Computed values

r²SCAN+rVV10 predicts that the (COS)(CO2)7 (010) surface (space group #4) has a surface energy of 0.12 J m-2. r²SCAN+rVV10 gives the Cu3Ga (10-10) surface (space group #194) a work function φ of 4.66 eV. r2SCAN predicts that ZnGa2GeP4 (space group #121) has a magnetic moment of 0.00 μB/atom. r2SCAN gives Sr3Cu2Sc2O5Te2 (space group #139) a calculated energy band gap of 2.15 eV. G0W0 with the Bethe-Salpeter equation (from r²SCAN) gives B1 beryllium oxide a G0W0-BSE energy of the first direct exciton of 11.36 eV and a calculated electron–hole binding energy counted in the optical gap E_opt of 0.64 eV. r2SCAN predicts that H_{i} in Th10Pt8Sn5 (space group #42) has a H binding energy (one added atom) of 0.96 eV, a ΔV on adding one H atom of 3.8 Å^3 and a Δμ_tot of the cell upon incorporation of a single H atom of -1.11 μ_B. r²SCAN+rVV10 predicts that Y4PbSb3 (space group #139) has a cell volume per atom of 29.8 Å³/atom. revTPSS predicts that PtCu (space group P63/mmc) has a magnetic moment of 0.00 μB/atom. r²SCAN+U gives the Cu2SiO4 (110) surface (space group #141) a surface energy of 1.22 J m-2. r²SCAN+rVV10 gives magnesium fluoride (space group #62) a density ρ of 3.08 g cm⁻³, a signed distance to the hull of all other phases (positive above) of 97 meV/atom and an atomisation energy per atom of 4.97 eV/atom. Measurements on MgF2 (P42/mnm) find a cohesive energy of 363.7 kcal/mol (298 K). Measurements on MgF2 (sellaite, P42/mnm) find a density of 3.15 g/cm³ (298 K). r2SCAN gives Nb2Fe3Al3 (space group #166) a bulk elastic modulus of 139 GPa. r2SCAN predicts that Y3IrO (space group #63) has a bulk elastic modulus of 103 GPa. r2SCAN predicts that the YRh2 (20-21) surface (space group #194) has a surface energy of 1.95 J m-2. r²SCAN+U+rVV10 predicts that the vanadium dioxyfluoride (10-1) surface (space group #14) has a surface energy of 0.46 J m-2. r²SCAN+rVV10 gives Cu2BeGeSe4 (space group #121) a G-modulus of 35 GPa and a Young's modulus (Y) of 90 GPa. r2SCAN predicts that Ti6GaC5Sb (space group #187) has a magnetic moment of 0.00 μB/atom. the study of adsorption in HSE06 (starting from r²SCAN+rVV10's structures) predicts that the Ba4AgGa5Se12 (110) surface (space group #81) has an adsorption energy E_ads of H at the HSE06 level of 0.94 eV. r2SCAN gives Ce2CuGa3 (space group P6/mmm) a maximum local moment m_max of 0.95 μ_B, a net magnetization of 0.00 T, an absolute spin polarisation at the Fermi level of 14 % and an energy advantage of parallel spin alignment over the best alternative arrangement of -32 meV per magnetic atom. r²SCAN+rVV10, against HSE06's band edges predicts that Si_{P} in Al13AsP10S3 (space group #143) has a depth of the impurity acceptor level above the top of the valence band of 0.87 eV and an ionization energy of the deepest defect level, measured from the nearer band edge of 0.87 eV. r2SCAN predicts that the BeThO3 (310) surface (space group #221) has a surface energy of 0.82 J m-2. r2SCAN predicts that GaZr4Sn3Te4 (space group P-42m) has a ΔEf of -0.81 eV/atom. r2SCAN predicts that Co3Ga4 (space group #119) has a ΔEf of -0.15 eV/atom. r²SCAN+rVV10 gives MnW4(NO)(N3)23 (space group #1) a magnetic moment of 0.00 μB/atom. r2SCAN predicts that the TaPt (201) surface (space group #123) has a surface energy of 2.71 J m-2.